Computed values

thermal ALD of Rh on Rh(111) from Rh(hfac)(CO)2, then NH3, doses: 10 Pa for 2 s then 100 Pa for 10 s, with 5 s purges, hfac: hexafluoroacetylacetonate by a mean-field microkinetic model on optB88-vdW//rev-vdW-DF2 (worse than guessing on published processes) (remark: this model missed its lab check; the model has no sink for the precursor's carbon, so any that stays limits growth; no growth of Rh, with solid C favoured; that may be false, as this functional puts deposition too far uphill) → net GPC (Rh, 200 °C) 0.00 atoms/nm²
thermal ALD of RhSi on Si-terminated MnP-type RhSi(011) (axes b < a < c) from Rh(acac)(CO)2, then SiH4, doses: 10 Pa for 2 s then 100 Pa for 10 s, with 5 s purges, acac: acetylacetonate by a mean-field microkinetic model on RPBE//rev-vdW-DF2 (worse than guessing on published processes) (remark: this model missed its lab check; growth from the precursor alone may be false; the precursor already loosens a ligand as it lands; the model has no sink for the precursor's carbon, so any that stays limits growth; saturation is unsure, as dense layers rebuild the surface; no growth of RhSi, with solid SiO2 favoured; that may be false, as this functional puts deposition too far uphill; not yet steady) → net GPC (Rh, 100 °C) 0.0053 atoms/nm², net GPC (Si, 100 °C) 0.0071 atoms/nm²